First-principles data

LAK predicts that a neutral O interstitial in SnSi5C6 (space group Pmm2) (48-atom cell, from the pure elements) (remark: doubtful: it includes the strain energy of another functional's geometry) has a formation energy E_f of 0.2 eV.
DFT-HSE06 predicts that monoclinic MnCrF₅ (space group C2/c) has a computed largest energy gap near the Fermi level of 3.844 eV, a computed ε(lowest unoccupied) − ε(highest occupied) of 3.844 eV and a max. atomic spin moment ms of 4.396 μ_B.
DFT-HSE06 gives chlorine-site sulfur (site 4 of 4) in monoclinic KMo₂O₂Cl₇ (space group C2/c) (1 in 14) an energy of substitution of 1.6 eV.
DFT-PBEsol gives tetragonal Ba₄SnS₅ (space group I4/m) a ΔEf of -1.8 eV atom⁻¹.
DFT-r2SCAN predicts that tetragonal CaZrNbVO₈ (space group I-4m2) has a volumetric mass density of 4.200 g/cm3, an average nearest-neighbor distance of 1.852 angstrom, a unit-cell edge length a of 7.093 angstrom, a c of 6.336 angstrom, a mean nearest-neighbour (NN) distance of vanadium for a coordination number of 4 of 1.712 angstrom and a mean nearest-neighbour (NN) distance of niobium for a coordination number of 4 of 1.841 angstrom.
DFT-HSE06 gives the (110) surface of AlSb (space group P42/mnm) (13.3 Å film) a computed bandgap energy of 1.2 eV. In the lab, bulk AlSb (F-43m) shows a band gap of 1.63 eV (300 K).
optB88-vdW predicts that a (100)-oriented tetragonal SrFeB surface (space group P4/nmm) (9.2 Å film) has an electronic DOS in a window of about ±0.2 eV centered on the Fermi energy of 0.814 states/eV per atom, a spin polarisation near the Fermi level of -29.76 % and a max. atomic spin moment ms of 0.784 μ_B.
DFT-PBEsol gives rhombohedral HfSnS₂ (space group R-3m) an elastic stiffness constant C13 of 20.83 GPa, an elastic stiffness constant C33 of 156.2 GPa, an elastic stiffness constant C44 of 4.98 GPa and a Poisson's ratio (Voigt–Reuss–Hill average) of 0.347.
DFT-PBEsol gives monoclinic ScSeS (space group C2/m) (remark: without LO-TO splitting) an ω_max(Γ) of 322 cm-1.
PBEsol+DMFT predicts that a neutral vacant gold site in cubic Nb₆RhAu (space group Pm-3) (32-atom cell) has a maximum long-time d-shell magnetic moment in the paramagnetic phase of 0.111 μ_B and a max. d-shell μ_inst of 1.752 μ_B.
DFT-HSE06 gives tetragonal NaCuC₂ (space group P4/mmm) an atomic volume of 18 A^3/atom.
DFT-PBEsol gives hexagonal Ti₂TaZn₆ (space group P6/mmm) a B0 of 134 GPa.
HSE12s gives a sheet of MnPSe4 (space group C2/m) (1 layer) a computed bandgap energy of 0.0 eV.
AM05 gives a neutral hydrogen interstitial in orthorhombic ordered CaGa₀.₅Al₀.₅ (space group Cmcm) (32-atom cell, from the pure elements) (remark: doubtful: it includes the strain energy of another functional's geometry) a formation energy E_f of -0.4 eV.
DFT-r2SCAN gives antimony-site tellurium (site 5 of 5) in rhombohedral ordered In₀.₂₅Al₀.₇₅As₀.₃₇₅Sb₀.₆₂₅ (space group R3m) (1 in 15) a unit-cell edge length a of 4.316 angstrom, a c of 84.40 angstrom, a mean distance between the dopant and its 4 nearest neighbours of 2.753 angstrom and a ΔV/V (per-atom volumes) of 0.332 %.
DFT-r2SCAN gives selenium-site iodine (site 1 of 3) in monoclinic BaYBSe₄ (space group P2₁/m) (1 in 16) a total magnetic moment per cell of 1 μ_B and a max. atomic spin moment ms of 0.268 μ_B.
BLYP predicts that a neutral H interstitial in K5PtAuO2 (space group P4/mmm) (36-atom cell) (remark: doubtful) has a total magnetic moment per cell of 0.001 μ_B and a max. atomic spin moment ms of 0.000 μ_B.
vdW-DF-cx gives In substituting for Mg in SrCa3Mg (space group Pm-3m) (1 in 6) (remark: doubtful: it includes the strain energy of another functional's geometry) an energy of substitution of -1.1 eV.
DFT-r2SCAN predicts that Ti4CoRh (space group P4/mmm) has an electronic DOS in a window of about ±0.4 eV centered on the Fermi energy of 0.745 states/eV per atom.
DFT-r2SCAN predicts that a (010)-oriented double perovskite Sc₂MnNiO₆ surface (10.7 Å film) (remark: not the ground state) has a net magnetization of 0.5 μ_B/atom.
PET-OMat-S (machine-learned potential) predicts that a 2D sheet of monoclinic ordered SnS₁.₅Te₀.₅ (space group C2/m) (1 layer) (remark: doubtful: it includes the strain energy of another functional's geometry) has a ΔEf of -0.3 eV atom⁻¹.
DFT-PBEsol gives mercury-site scandium in cinnabar-type mercuric telluride (1 in 12) (remark: doubtful) an energy of substitution of -1.8 eV.
DFT-r2SCAN predicts that monoclinic ordered Ge₃.₅Si₃.₅C (space group Cm) has a computed ε(lowest unoccupied) − ε(highest occupied) of 0.000 eV.
HISS predicts that the (100) surface of CuClI (space group P-1) (16.2 Å film) has an electronic DOS in a window of about ±0.2 eV centered on the Fermi energy of 0.549 states/eV per atom.
PBEsol+D3(BJ) predicts that In8N5As3 (space group P3m1) has an electronic DOS in a window of about ±0.4 eV centered on the Fermi energy of 0.108 states/eV per atom.
DFT (LDA) predicts that a 2D sheet of hexagonal AlB₂N₃ (space group P6₃/mcm) (1 layer) has a computed smallest valence-to-conduction band gap at the same k-point of 3.917 eV.
DFT-r2SCAN predicts that the (110) surface of RuIrO4 (space group I41md) (11.2 Å film) has an electron work function of 5.9 eV.
SevenNet-l3i5 (machine-learned potential) gives MnFe7 (space group Cmmm) an atomic volume of 11 A^3/atom.
DFT-r2SCAN gives niobium-site calcium in layered lithium niobite (1 in 8) a total magnetic moment per cell of 2.938 μ_B and a max. atomic spin moment ms of 0.427 μ_B.
DFT-r2SCAN gives a (100)-oriented orthorhombic BaAg₅Zn₂ surface (space group Immm) (10.4 Å film) an average nearest-neighbor distance of 2.699 angstrom, a geometric slab thickness excluding atomic radii of 8.965 angstrom and a minimum interatomic distance of 2.559 angstrom.
DFT-PBEsol gives a neutral vacant boron site in tetragonal Cr₃B₂ (space group P4/mbm) (30-atom cell, B-rich) a formation energy E_f of 1.9 eV.
PET-OMat-S (machine-learned potential) predicts that a (100)-oriented orthorhombic Hf₃NiGe₂ surface (space group Pnma) (15.9 Å film) has an E_surf of 1.6 J/m2.